Formula	Symmetry	Theory	Remark	Formation energy [eV/atom]
Zr4SnC2Se	P-6m2	mBEEF	doubtful: it includes the strain energy of another functional's geometry	-1.1
ordered Sr0.5Ca1.5Ge3	Pm, no. 6	PET-OMat-S (machine-learned potential)	-	-0.3
CrBrI2	Ama2	r2SCAN meta-GGA	not the ground state; doubtful: it includes the strain energy of another functional's geometry	-0.9
IrTl2BiO8	Cmmm, no. 65	r2SCAN meta-GGA	-	-0.8
MgFeC2O6	R-3, no. 148	LAK	doubtful: it includes the strain energy of another functional's geometry	-1.9
MgIn2SiO6	R-3	r2SCAN+rVV10	-	-2.4
Sn3Nb2SSe9	P3m1	TM	doubtful: it includes the strain energy of another functional's geometry	-0.6
Ba2TaGeO6	P4/mmm, no. 123	MACE-MPA-0 (machine-learned potential)	-	-2.7
C18H8O4	P21/c, no. 14	r2SCAN+D3(BJ)	-	-0.2
ScMnF5	C2/c	HSE06 hybrid DFT	-	-3.6
Ti3V3MoCo	Fmm2	MACE-MPA-0 (machine-learned potential)	-	-0.1
CsLiZnF6	P-31c	DFT-LDA	doubtful: it includes the strain energy of another functional's geometry	-2.2